Calculated properties

crystal	symmetry	system	method	remark	result
cubic scandium oxide	-	Si(Sc)–N(O) center	HSE06	-	association energy for EF at midgap (energy cost of separating the pair) 0.76 eV; association energy for EF at the CBM (energy cost of separating the pair) 0.49 eV; association energy for neutral defects (energy cost of separating the pair) 3.93 eV
ordered Hg0.75Cd0.25S	No. 31	Li(Hg) center, Wyckoff position 2a (0, 0.17, 0)	HSE06	further charges may be stable	(+1/−1) level relative to the valence band maximum 0.09 eV; (+1/−1) level's depth below the conduction band minimum 0.80 eV